When a Si atom (bonded to 2 Cl, and to O of the surface) of intact adsorbed SiCl2 on Si(100)-(2×1), with one OH and one H on each dimer, and every OH on the same side of the row (coverage 0.85 per nm²) is calculated with r²SCAN on r²SCAN+rVV10 geometries (remark: the surface is metastable, as it has a lower form; at best metastable, as a reacted form is lower), the Bader charge of Si (ground state) is 1.55 e, the Bader charge of Si (with the core hole, counting its charge) is 1.51 e and the adsorbate's gain of Bader electrons with the core hole (which overstates the charge transfer) is 0.33.
We ran r²SCAN on r²SCAN+rVV10 geometries on a Si atom (in C5H16NSi, which has no bond to the surface; bonded to 3 C and N) of reacted SiMe3(NMe2) (turned into C5H16NSi (with H from the slab, with no bond to the surface)) on GaN(0001) with three OH and one H2O per four outermost Ga atoms, one on each (coverage 0.95 per nm²) (remark: the slab has an unscreened polarization field; the surface is metastable, as it has a lower form; other products may be lower) and found that its Bader charge of Si (ground state) is 2.84 e, its Bader charge of Si (with the core hole, counting its charge) is 1.98 e and its adsorbate's gain of Bader electrons with the core hole (which overstates the charge transfer) is 0.08.
We ran r²SCAN on r²SCAN+rVV10 geometries on a Si atom (bonded to 4 O, and to N of the surface) of intact adsorbed Si(OEt)4 on bare cubic TaN(100), distorted (coverage 0.65 per nm²) (remark: the thin slab distorts; the surface is metastable, as it has a lower form; the hole is probably overscreened in this small cell) and found that its Bader charge of Si (with the core hole, counting its charge) is 3.00 e and its adsorbate's gain of Bader electrons with the core hole (which overstates the charge transfer) is 0.77.
When a surface Si atom (bonded to 3 C, and to F of the adsorbate; 0.1 Å below the adsorbate-free surface's top heavy atom) beside reacted F2 (split into F (on Si) and HF (with H from the slab, with no bond to the surface)) on Si-face 4H-SiC(0001) with 1 ML of H in on-top sites (coverage 1.02 per nm²) is calculated with r²SCAN on r²SCAN+rVV10 geometries (remark: other products may be lower), the Bader charge of Si (ground state) is 2.90 e and the Bader charge of Si (with the core hole, counting its charge) is 2.13 e.
When a surface Si atom (bonded to 3 N, and to O of the adsorbate; 0.3 Å below the adsorbate-free surface's top heavy atom) beside reacted Mo(CO)6 (split into C5MoO5 (on N and Si) and CO (on N and Si)) on bare β-Si3N4(0001) (coverage 0.67 per nm²) is calculated with r²SCAN on r²SCAN+rVV10 geometries (remark: the surface is metastable, as it has a lower form; other products may be lower), the Bader charge of Si (ground state) is 3.06 e and the Bader charge of Si (with the core hole, counting its charge) is 2.96 e.
When a Si atom (in SiH; bonded to H, and to 3 Pd of the surface; one of 2 alike) of reacted Si2H6 (split into 2 × SiH (on Pd) and 4 × H (on Pd)) on Pd(111) (clean surface) (coverage 0.95 per nm²) is calculated with r²SCAN on r²SCAN+rVV10 geometries (remark: other products may be lower), the Bader charge of Si (ground state) is 1.77 e, the Bader charge of Si (with the core hole, counting its charge) is 0.54 e and the adsorbate's gain of Bader electrons with the core hole (which overstates the charge transfer) is 1.86.
We ran r²SCAN on r²SCAN+rVV10 geometries on a Si atom (bonded to 2 H and 2 N) of intact adsorbed SiH2(NEt2)2 on Ir(111) (clean surface) (coverage 0.63 per nm²) (remark: at best metastable, as a reacted form is lower) and found that its Bader charge of Si (ground state) is 2.85 e.
When a Si atom (bonded to 2 F, and to 2 Si of the surface) of intact adsorbed SiF2 on bare C54-phase TiSi2(001) (coverage 0.64 per nm²) is calculated with r²SCAN on r²SCAN+rVV10 geometries (remark: the thin slab distorts; the surface is metastable, as it has a lower form; a bond of the surface opens), the Bader charge of Si (ground state) is 1.00 e, the Bader charge of Si (with the core hole, counting its charge) is 0.32 e and the adsorbate's gain of Bader electrons with the core hole (which overstates the charge transfer) is 1.53.